Fe3Ge [Pm-3m, No. 221], lithium substitutional on germanium, 1 in every 8 substituted by SevenNet-l3i5 (machine-learned potential) => ΔE_sub 1.20 eV
orthorhombic CuGeO3 [Pmma], B substituting for Ge, 1 in 8 by r2SCAN+rVV10 (remark: not the ground state; doubtful: it includes the strain energy of another functional's geometry) => ΔE_sub -0.44 eV
Ti5Ge3 [P63/mcm], Fe substituting for Ge, 1 in 12 by PET-OMat-S (machine-learned potential) => ΔE_sub 1.84 eV
K2OsO2Cl4 [I4/mmm], Br substituting for Cl, 1 in 16 by PET-OMat-S (machine-learned potential) => ΔE_sub 0.46 eV
Au13Ag3 [Amm2], Cu substituting for Ag (next to 2 Ag and 10 Au), 1 in 6 by MS1 (remark: doubtful: it includes the strain energy of another functional's geometry) => ΔE_sub 0.13 eV
Zn3Hg2Se4Te [Cm, No. 8], aluminum substitutional on mercury (site 2 of 2), 1 in every 6 substituted by MACE-MPA-0 (machine-learned potential) => ΔE_sub -1.18 eV
InAuMg2 [P4/mmm, No. 123], copper substitutional on magnesium, 1 in every 16 substituted by r2SCAN => ΔE_sub 1.01 eV
Sc2SbBi [Pbcm, No. 57], selenium substitutional on bismuth, 1 in every 8 substituted by r2SCAN => ΔE_sub -1.77 eV
BiTi4N2S [P-6m2, No. 187], tin substitutional on titanium (site 1 of 2), 1 in every 16 substituted by PBEsol => ΔE_sub 6.09 eV
zircon-type ScVO4 [I41/amd], Se substituting for O, 1 in 24 by r2SCAN+rVV10 => ΔE_sub 5.06 eV
Sc8As3PSe4 [R-3m, No. 166], chlorine substitutional on selenium (site 1 of 2), 1 in every 8 substituted by r2SCAN => ΔE_sub 0.61 eV
Al2SSe2 [I41md, No. 109], tellurium substitutional on sulfur, 1 in every 6 substituted by HSE06 => ΔE_sub 0.90 eV
Ga4In3PAs6 [Cm, No. 8], silicon substitutional on gallium (site 3 of 4), 1 in every 12 substituted by PET-MAD-S 1.6 (machine-learned potential) => ΔE_sub 0.96 eV
GaInSSe [P2/m, No. 10], magnesium substitutional on indium, 1 in every 8 substituted by LDA (remark: doubtful: it includes the strain energy of another functional's geometry) => ΔE_sub -0.16 eV
SnIn2Au4Sb [I4/mmm, No. 139], lead substitutional on tin, 1 in every 4 substituted by r2SCAN => ΔE_sub 0.12 eV
WNb3HfC5 [R3m, No. 160], vanadium substitutional on hafnium, 1 in every 4 substituted by PET-MAD-S 1.6 (machine-learned potential) (remark: doubtful: the cells may differ in a second way, such as a distortion that only some of them made, so their differences needn't come from the stated change) => ΔE_sub 1.56 eV